orthorhombic dimagnesium silicate (Cmc2₁, orthorhombic), Y-for-Mg substitution (Y_{Mg}) (4-fold site), 1/12 substitution | DFT-HSE06 | computed max. energy gap near EF 6.068 eV | computed ε(lowest unoccupied) − ε(highest occupied) 0.000 eV; vs measured: undoped Mg2SiO4 (forsterite, Pnma): optical gap 7.5 eV (single crystal, onset of absorption, possibly excitonic, band gap may be higher, optical transmission)
tetragonal intermetallic Hf₄NiAl (P4/mcc, tetragonal) | DFT-HSE06 | density of states within about 0.4 eV of the Fermi energy 0.890 states/eV per atom
orthorhombic CFLaN₂ (Cmcm, orthorhombic), (100) slab, thickness t = 7.7 Å | DFT (LDA) (remark: doubtful: it includes the strain energy of another functional's geometry) | surface energy γ 0.8 J/m²
hexagonal tantalum niobium molybdenum phosphide Ta₂Nb₂MoP₅ (P6̄m2, hexagonal), neutral Mo self-interstitial (Moᵢ), 30-atom supercell | DFT-r2SCAN | maximum displacement of a host atom from its unrelaxed position 0.327 Å
tetragonal strontium yttrium selenide Sr₄YSe₅ (I4/m, tetragonal), neutral missing Se atom (v_{Se}) (next to 4 Sr and 2 Y), 30-atom supercell | mBEEF | density of states within about 0.4 eV of the Fermi energy 0.339 states/eV per atom
tetragonal scandium gallium aluminum nitride ScGa₃Al₂N₆ (P4̄m2, tetragonal) | DD-r²SCANH | computed max. energy gap near EF 4.246 eV | computed ε(lowest unoccupied) − ε(highest occupied) 4.246 eV
BaAu2 (I41/amd), (110) surface, 4.7 Å film | PET-OMat-S (machine-learned potential) | surface energy γ 0.4 J/m²
antiperovskite CSnY₃, Cd-for-Sn substitution (Cd_{Sn}), 1/8 substitution | DFT-HSE06 (remark: doubtful: it includes the strain energy of another functional's geometry) | energy of substitution 1.0 eV
orthorhombic lanthanum platinum silicide LaPtSi₂ (Cmcm, orthorhombic), neutral missing La atom (v_{La}), 32-atom simulation cell, with respect to the elemental phases | PET-OMAD-S (machine-learned potential) | defect formation energy 4.1 eV
V4MoWNi2 (Cmmm) | HSE12 | computed band gap 0.0 eV
tetragonal intermetallic MgLaPd₂Ga (I4̄m2, tetragonal), Pb-for-Ga substitution (Pb_{Ga}), 1/5 substitution | r²SCAN+rVV10 | energy of substitution 0.5 eV
Ti3Al7 (C2/m) | DFT-PBEsol | ΔHf -0.4 eV/atom
Al2Se2S (P1) | SCAN | computed band gap 2.3 eV
orthorhombic BiClMnS₂ (Pnma, orthorhombic), (010) slab, thickness t = 7.7 Å | DFT-PBEsol (remark: not the ground state) | electron affinity (EA) 4.2 eV
cubic intermetallic RhPdAgIn (F4̄3m, cubic) | vdW-DF3-opt2 | density of states within about 0.4 eV of the Fermi energy 0.349 states/eV per atom
trigonal niobium subcarbide (P3̄m1, trigonal), Pb-for-Nb substitution (Pb_{Nb}), 1/18 substitution | DFT-r2SCAN | energy of substitution 3.8 eV
In3GaP3As (Amm2) | DFT-HSE06 | computed max. energy gap near EF 1.213 eV | computed ε(lowest unoccupied) − ε(highest occupied) 1.213 eV
Zr4C3O (Cmmm) | DFT (LDA) (remark: doubtful: it includes the strain energy of another functional's geometry) | ΔHf -1.5 eV/atom
monoclinic magnesium molybdenum fluoride MgMoF₆ (C2/m, monoclinic), sheet, 1L | vdW-DF-C09 | magnetization M 0.2 μB per atom
La3ZnIn2 (P-3m1), (10-10) surface, 4.7 Å film | DFT-r2SCAN | mean nearest-neighbour (NN) spacing 3.152 Å | separation of the film's two opposite outermost atomic planes 3.299 Å | minimum nearest-neighbour distance 3.059 Å
trigonal magnesium mercury zinc selenide MgHgZnSe₃ (P3m1, trigonal) | DFT-HSE06 | computed max. energy gap near EF 1.235 eV | computed ε(lowest unoccupied) − ε(highest occupied) 1.235 eV
TaCo7 (Fm-3m), Mo substituting for Ta, 1 in 4 | BEEF-vdW (remark: doubtful: it includes the strain energy of another functional's geometry) | energy of substitution 0.7 eV
orthorhombic CaCuS₂ScTe (Cmcm, orthorhombic), neutral missing Ca atom (v_{Ca}), 36-atom supercell | GAM | computed max. energy gap near EF 0.434 eV | computed ε(lowest unoccupied) − ε(highest occupied) 0.000 eV
trigonal PtSe₂TaTe₂ (P3̄m1, trigonal) | DFT-HSE06 | density of states within about 0.4 eV of the Fermi energy 0.284 states/eV per atom